Formula  Symmetry  System  Functional  Remark  Result  lab value
KGeAs  No. 186  -  r2SCAN  -  density 3.79 g/cm³; energy above competing phases 34 meV/atom; cohesive energy 2.93 eV/atom  -
TlB15As8P8  C2  (22-1) surface  r2SCAN  may be polar  surface energy 1.2 J/m²  -
BaFe2O4  Cmc21  -  HSE06  -  calculated least direct gap 4.69 eV; density 4.76 g/cm³; energy above competing phases -46 meV/atom  density 4.806 g/cm³ (orthorhombic, X-ray density, XRD Rietveld refinement)
NiNb3  No. 225  -  r²SCAN+rVV10  -  formation energy 0.0 eV per atom  -
BiTlS2  No. 166  -  HSE06  -  calculated least direct gap 0.83 eV; calculated band gap with spin-orbit coupling 0.26 eV  band gap 0.4 eV
Fe2Si  No. 164  -  r2SCAN  -  largest atomic moment 2.82 μB; magnetisation 0.00 T; size of the spin polarisation at Fermi level 0.00 %; lead of parallel spins over the best other order -26 meV per magnetic atom  -
AuVP2Se6  P1  -  HSE06  -  calculated band gap 1.4 eV  -
CaNbO4  P-1  -  HSEsol  -  calculated least direct gap 4.82 eV; calculated band gap with spin-orbit coupling 4.78 eV; density 3.96 g/cm³; energy above competing phases 58 meV/atom  -
Cu4CaP2(111) slab  No. 136  -  r2SCAN  -  surface energy 1.0 J/m²  -
SnRuCe  No. 12  -  r2SCAN  -  density 8.71 g/cm³; energy above competing phases -143 meV/atom; cohesive energy 5.21 eV/atom; states at Fermi level 0.60 per eV per atom  -
MnLaSb2  No. 129  elements: metals  r²SCAN+rVV10  another defect is cheaper  energy of the cheapest swap of two unlike atoms 3.20 eV  -
W2DyNaO8  No. 82  -  HSE06  4f levels left out  calculated least direct gap 5.42 eV; calculated band gap with spin-orbit coupling 5.32 eV  -